First-principles data

According to HSE06 + spin-orbit coupling, holes in Ca4SiN4 (P2_1/c) has a Seebeck coefficient α for a doping density of 1e+18/cm³ at 300 K of 676 μV/K, a Seebeck coefficient α for a doping density of 1e+19/cm³ at 300 K of 478 μV/K, a Seebeck coefficient α for a doping density of 1e+20/cm³ at 300 K of 283 μV/K and a Seebeck coefficient α for a doping density of 1e+21/cm³ at 300 K of 99 μV/K.
At the HSE06 + spin-orbit coupling level, electrons in mixed-valence perovskite CsAuBr3 shows a Seebeck coefficient α for a doping density of 1e+18/cm³ at 300 K of -505 μV/K, a Seebeck coefficient α for a doping density of 1e+19/cm³ at 300 K of -307 μV/K, a Seebeck coefficient α for a doping density of 1e+20/cm³ at 300 K of -116 μV/K and a Seebeck coefficient α for a doping density of 1e+21/cm³ at 300 K of -17 μV/K.